First-principles data

| Formula | Symmetry | System | Theory | Remark | Result |
|---|---|---|---|---|---|
| hexagonal aluminum nitride | P6_3mc | S substituting for N at a mixed (a+c) threading dislocation, b = 1/3⟨11-23⟩, line direction [0001], slip plane (1-100), lowest-energy core found, one defect every 10.0 Å along the line | r²SCAN | this method missed its lab check in Si; the core shifts or is rebuilt, so it depends on the defects' spacing; may not be converged with the cell's size | binding energy to the dislocation (positive = attractive) for a mid-gap Fermi level, charge state 0 at the core and +1 in the bulk 2.60 eV; defect–dislocation binding energy for q = +1, positive for attraction 2.19 eV |
| cubic silicon | Fd-3m | Se dopant on the Si lattice site at the Shockley partial with 90° between its line and Burgers vector, Burgers vector 1/6⟨112⟩, line along ⟨110⟩, glide plane (111), core structure: glide set, with the double-period reconstruction, one defect per 15.4 Å of line | dielectric-dependent r2SCAN hybrid on r2SCAN geometries | the same calculation in r2SCAN missed its lab check | binding energy to the dislocation (positive = attractive) for a mid-gap Fermi level, charge state 0 at the core and +1 in the bulk 0.87 eV |
| hexagonal gallium nitride | P6_3mc | Ga-site Ca at a full basal ⟨a⟩ screw dislocation, Burgers vector 1/3⟨11-20⟩, line along ⟨11-20⟩, core structure: shuffle set, in the middle of a six-membered ring, one defect per 12.7 Å of line | r²SCAN | this method missed its lab check in Si | defect–dislocation binding energy for q = -1, positive for attraction 1.77 eV; defect–dislocation binding energy for q = 0, positive for attraction 1.97 eV |
| cubic aluminum antimonide | F-43m | Au_Al at the Sb core of the 30° Shockley partial dislocation, Burgers vector 1/6⟨112⟩, line along ⟨110⟩, glide plane (111), core structure: glide set, with its core atoms paired along the line, one defect per 17.5 Å of line | HSE06 on r2SCAN geometries | the same calculation in r2SCAN missed its lab check in Si; includes the potential of a charged line, which depends on the cell | binding energy to the dislocation (positive = attractive) for a mid-gap Fermi level, charge state -1 at the core and -2 in the bulk 0.78 eV; defect–dislocation binding energy for q = -1, positive for attraction 0.93 eV; defect–dislocation binding energy for q = -2, positive for attraction 0.71 eV |
| cubic silver | Fm-3m | carbon interstitial at an edge dislocation with Burgers vector b = 1/2⟨110⟩, b = 1/2⟨110⟩, ξ ∥ ⟨112⟩, (111) glide plane, defect repeated periodically every 9.9 Å along the line | r2SCAN on PBEsol geometries | this method missed its lab check | binding energy to the dislocation (positive = attractive) 0.29 eV |
| SiC | P63mc | O on C's site at the C core of the basal 90° Shockley partial, 4H polytype, Burgers vector 1/3⟨1-100⟩, line along ⟨11-20⟩, glide plane (0001), core structure: glide set, with the single-period reconstruction, one defect per 12.3 Å of line | r²SCAN | this method missed its lab check in Si; the clean core has a lower form, which was corrected for | binding energy to the dislocation (positive = attractive) for a mid-gap Fermi level, charge state 0 at the core and +2 in the bulk 3.38 eV; defect–dislocation binding energy for q = 0, positive for attraction 4.45 eV |
| GaSb | F-43m | Cu on Ga's site at the Sb core of the 90° Shockley partial, Burgers vector 1/6⟨112⟩, line along ⟨110⟩, glide plane (111), core structure: glide set, with the double-period reconstruction, one defect per 17.3 Å of line | r²SCAN | this method missed its lab check in Si; includes the potential of a charged line, which depends on the cell | E_b to the dislocation (E_b > 0 attractive), E_F − E_VBM = 0.07 eV 0.75 eV; E_b to the dislocation (E_b > 0 attractive), E_F − E_VBM = 0.35 eV 0.82 eV |
| cubic carbon | Fd-3m | Si_C at the 60° perfect dislocation, Burgers vector 1/2⟨110⟩, line along ⟨110⟩, glide plane (111), core structure: glide set, with a 5/7 ring and its core atoms paired along the line, one defect per 10.1 Å of line | r²SCAN | this method missed its lab check in Si | defect–dislocation binding energy for q = 0, positive for attraction 4.02 eV |